Computed values

crystal  space group  system  method  result
MgO  F-43m  on the lattice of ZnO  DFT (PBEsol)  mean distance to the nearest neighbour 1.970 Å; mean distance from the Mg site to its 4 nearest neighbours 1.970 Å
Mn₂InGa  P4/mmm  using the Ti₂InGa cell parameters  HISS  calculated band gap 0.00 eV